Formula; Symmetry; Case; measured; Theory; Formation energy from the elements [eV/atom]
Li₃Ni₄MnO₈; C2/m; -; -; r2SCAN meta-GGA; -1.7
EuCu₂Ge₂; I4/mmm; -; -; r2SCAN meta-GGA; -0.5
CoU₂O₆; Immm; -; -; r2SCAN+U; -3.0
CoReO₄; Cmmm; -; -; r2SCAN+U; -1.7
ScICl; C2/m; -; -; r2SCAN+rVV10; -1.8
LaBiO2Cl2; P4mm; -; -; r2SCANh; -2.5
Hg2ReO4(OH); P-1; -; -; r2SCAN+rVV10; -1.2
AgMnRuBr₆; P312; -; -; r2SCAN+U+rVV10; -0.7
NbMo₂N₂; P6₃/mmc; no spin; -; r2SCAN meta-GGA; -0.7
Na₂LiPS₄; I4̄; -; -; HSE06 hybrid DFT; -1.0
GdPdZn; P-62m; -; -; r2SCAN meta-GGA; -0.7
K₈Te₇; P6̄m2; -; -; DFT (PBE); -0.9
LiBiO₃; R3c; -; -; r2SCAN meta-GGA; -1.3
TlBa₂NbO₆; C2/m; -; -; r2SCAN meta-GGA; -2.6
Dy₃NiAl₃Si₂; P6̄2m; -; -; DFT (PBE); -0.7
BiScO₂Cl₂; P4mm; -; -; r2SCAN+rVV10; -2.3
LiTi₂Pt₃As₃; Imm2; -; -; r2SCAN meta-GGA; -0.9
PdAu₂Bi₃; R3m; -; -; r2SCAN meta-GGA; -0.1
Co₂SiO₄; I4̄2d; -; Co2SiO4 (Pnma): formation enthalpy = -353 kcal/mol (single crystal, 298 K); r2SCAN+U; -2.1
VOF2; I41; -; -; r2SCAN+U; -2.9
FeCrO₃; R3̄; -; -; r2SCAN+rVV10; -2.1
Ta₂Be₃C₄; P6₃/mmc; -; -; r2SCAN meta-GGA; -0.2
Ba₂CdS₃; Pnma; -; -; r2SCANh; -2.0
NaFe2O4; P-1; -; -; r2SCAN+U; -1.6
ThRh; Pnma; -; ThRh (orthorhombic, Cmcm): formation enthalpy = -232.6 kJ/mol (298 K); r2SCAN meta-GGA; -1.0
Sr₂FeIrO₆; P4/mmm; -; -; r2SCAN meta-GGA; -2.1
β-VTeO₄; P2₁/c; -; -; r2SCAN+U; -1.8
Sc₃Ru₂Si₃; Cmcm; -; -; DFT (PBE); -0.9
ZrTiB₄; Immm; -; -; r2SCAN meta-GGA; -1.0
Ba(OH)₂·H₂O; Cm; -; Ba(OH)2(H2O) (phase not stated): formation enthalpy = -299 kcal/mol (298 K); r2SCAN+rVV10; -1.6
RbNaGa2Te4; C222; -; -; HSEsol; -0.7
TiCuGeAs; P4/nmm; -; -; DFT (PBE); -0.4